Computed values

Q: What does r²SCAN give for an O atom (bonded to 2 Ga; to 1 In and 2 Ga without the defect; 1.56 Å from the defect) at interstitial H (charge -1; as a hydroxyl; nearest metals Ga at 2.4 Å, Ga at 2.5 Å, Ga at 2.7 Å, In at 2.8 Å and Ga at 2.9 Å) in amorphous InGaZnO4 (a-InGaZnO4) (remark: such values missed their lab check; a learned potential made the glass; it may ionize in a larger cell; metals trap two of the electrons, and in HSE06 such forms are almost never as stable as charge +1)?
A: The quadrupole coupling C_Q of ¹⁷O is -3.62 MHz and the field-gradient asymmetry η is 0.55.